Computed values

Formula & Space group & Functional & Volume [Å³/atom] \\
\hline
Mo3ReS8 & P-6m2, hexagonal & PBE+D3(BJ) & 17.2 \\